First-principles data

* a-HfO<sub>2</sub> with an OH site density of 6.7 sites/nm², reaction O-H* + ZnEt2 → O-ZnEt* + C2H6 (ZnEt2 = diethylzinc), supercell area 1.19 nm², p<sub>gas</sub> = 10 Pa: transition-state theory on HSE06-D3(BJ)//r2SCAN+rVV10 (remark: not checked against measurements; one patch of a glass that a learned potential made) Arrhenius activation energy for desorption of the gaseous product at 250 °C 0.19 eV, lg(k<sub>des</sub>/s⁻¹) for gaseous product desorption, T = 250 °C 12.7